Simulation summary

BaWSe4 (I41/amd), +2% biaxial strain in the (001) plane
functional: PBEsol
strain energy Es: 3.398 meV per atom
mean in-plane stress (negative in compression): 0.724 GPa

gray Se, -3% equibiaxial strain in (0001)
functional: LDA
remark: doubtful: it relaxed to a cell whose proportions differ from the given one's by over 8%
strain energy Es: 7.713 meV per atom
mean in-plane stress (negative in compression): -1.631 GPa

BN (Fmm2, No. 42), +5.4% [001]/[010] shear strain
functional: r2SCAN+rVV10
strain energy Es: -0.308 meV per atom
stress in shear: -0.193 GPa

Ba2LaZrO6 (C2/m), -2.4% uniaxial strain along [010]
functional: MACE-MPA-0 (machine-learned potential)
strain energy Es: 3.168 meV per atom
σ_uniaxial (tensile > 0): -2.412 GPa

Al2AsSb (P3m1, No. 156), +1% biaxial strain in (0001), no Poisson relaxation
functional: r²SCAN
strain energy Es: 2.501 meV per atom
mean in-plane stress (negative in compression): 1.511 GPa

rock-salt SnSe (Fm-3m), -4.5% uniaxial strain along [111], other dimensions held
functional: Hartree-Fock+SOC
strain energy Es: 42.53 meV per atom
σ_uniaxial (tensile > 0): -6.003 GPa

TiNiGa (P-62m), +0.5% biaxial strain in the (10-10) plane
functional: MACE-MPA-0 (machine-learned potential)
strain energy Es: 0.421 meV per atom
mean in-plane stress (negative in compression): 0.960 GPa

TlCdRhCl6 (P312, No. 149), +1% equibiaxial strain in (10-10)
functional: optB88-vdW
strain energy Es: 0.541 meV per atom
mean in-plane stress (negative in compression): 0.262 GPa

In5P4Sb (Cm, No. 8), +3% strain along [100], no Poisson relaxation
functional: r²SCAN
strain energy Es: 8.631 meV per atom
σ_uniaxial (tensile > 0): 3.289 GPa

wurtzite InAs (P63mc), +1.6% uniaxial strain along [0001]
functional: vdW-DF2
strain energy Es: 1.771 meV per atom
σ_uniaxial (tensile > 0): 1.122 GPa

Li2O (Fm-3m), +2.4% biaxial strain in the (110) plane, other dimensions held
functional: rigid-ion Morse (force field)
strain energy Es: 7.944 meV per atom
mean in-plane stress (negative in compression): 6.027 GPa

Ga2TeSe (R3m, No. 160), +3% equibiaxial strain in (0001)
functional: LDA
strain energy Es: 13.12 meV per atom
mean in-plane stress (negative in compression): 2.619 GPa

MoPt2 (Immm, No. 71), -1% uniaxial strain parallel to [010]
functional: PET-OMAD-S (machine-learned potential)
strain energy Es: 1.082 meV per atom
σ_uniaxial (tensile > 0): -2.415 GPa

zinc-blende ZnO, +2.25% [001]/[110] shear strain
functional: PBEsol
strain energy Es: 1.184 meV per atom
stress in shear: 1.434 GPa

gamma-TeO2 (P212121), -3.6% uniaxial strain along [100], other dimensions held
functional: r2SCAN+rVV10
strain energy Es: 4.228 meV per atom
σ_uniaxial (tensile > 0): -2.519 GPa

Mg2Si (Fm-3m, No. 225), +2.4% strain along [001], no Poisson relaxation
functional: PET-OMAD-S (machine-learned potential)
strain energy Es: 3.974 meV per atom
σ_uniaxial (tensile > 0): 2.500 GPa

wolframite InTaO4 (P2/c), +1% biaxial strain in the (001) plane, other dimensions held
functional: PBEsol
strain energy Es: 2.979 meV per atom
mean in-plane stress (negative in compression): 3.862 GPa

WSSe (R3m), +1.5% biaxial strain in the (0001) plane
functional: r2SCAN+rVV10
strain energy Es: 7.085 meV per atom
mean in-plane stress (negative in compression): 3.904 GPa

GaBP2 (P-4m2, No. 115), -1% uniaxial strain parallel to [001]
functional: optPBE-vdW
strain energy Es: 0.921 meV per atom
σ_uniaxial (tensile > 0): -1.796 GPa

TiNi2 (Cmcm, No. 63), -1% uniaxial strain parallel to [010]
functional: SevenNet-0 (machine-learned potential)
strain energy Es: 0.638 meV per atom
σ_uniaxial (tensile > 0): -1.665 GPa

AlIn3P3Sb (Pm), +2.4% uniaxial strain along [100]
functional: r²SCAN
strain energy Es: 2.925 meV per atom
σ_uniaxial (tensile > 0): 1.521 GPa

NaFeS3 (R-3, No. 148), +2% biaxial strain in (0001), no Poisson relaxation
functional: PET-MAD-S 1.6 (machine-learned potential)
remark: doubtful: it relaxed to a cell whose proportions differ from the given one's by over 8%
strain energy Es: 6.009 meV per atom
mean in-plane stress (negative in compression): 2.523 GPa

TiPt2S3Se3 (P3m1, No. 156), -1.5% equibiaxial strain in (0001)
functional: rVV10
strain energy Es: 4.389 meV per atom
mean in-plane stress (negative in compression): -2.217 GPa

BeGaAlSe4 (I-4), +0.8% biaxial strain in the (001) plane
functional: WC
strain energy Es: 0.566 meV per atom
mean in-plane stress (negative in compression): 0.579 GPa